Simulation summary

1. amorphous InGaZnO4 quenched at 270 K/ps, O atom (bonded to 2 In and 2 Ga; 2.46 Å from the defect) at an O vacancy holding two H (charge 0; as two H on metals; the missing O was bonded to 2 In and 1 Ga; nearest metals Ga at 1.8 Å, In at 2.3 Å, Zn at 2.8 Å, In at 2.9 Å and Zn at 3.5 Å): r²SCAN (remark: such values missed their lab check; a learned potential made the glass; includes a lasting rearrangement of the glass) ¹⁷O C_Q 3.76 MHz, quadrupole asymmetry parameter η 0.49
2. Gd-substituted AlN in the layered hexagonal phase, kept flat, with Gd at 16.7% cation-site occupancy, clamped to the wurtzite phase's (0001) plane at 0% biaxial strain, one quasi-random Al40Gd8N48 cell: r²SCAN (remark: not checked against measurements) unit-cell parameter a 3.232 Å, unit-cell parameter c 4.801 Å
3. aqueous conversion of [CuF(H2O)2] (T-shaped, singlet) to [CuF(H2O)] (linear, singlet), balanced by liquid water: LC-ωPBE-D3(BJ)/SMD//B3LYP-D4 with no outer waters (remark: not checked against measurements) standard Gibbs energy change (ΔG°, 25 °C) -8.7 kJ mol⁻¹
4. alpha-GaN, Ge substituting for Ga neighboring P substituting for N (GeGa–PN), charge +1, atom: P with 1 Ge at 2.18 Å and 3 Ga at 2.22 to 2.23 Å, part of the defect: r²SCAN P Bader charge q (ground state) -0.96 e